formula; space group; functional; result
Sc4Sb2O; I4/mmm, #139; r²SCAN; ρλ along the worst axis 37.2 ×10⁻¹⁶ Ω m²
Sc7C2Bi3; Cmmm, #65; r²SCAN; ρλ along the worst axis 147 ×10⁻¹⁶ Ω m²
Sr5Zn; C2/m, #12; r²SCAN; "ρλ along the worst axis 54.6 ×10⁻¹⁶ Ω m²; transport spin polarisation 4 %"
Ca3Ag4Al2; C2/m, #12; r²SCAN; ρλ along the worst axis 29.0 ×10⁻¹⁶ Ω m²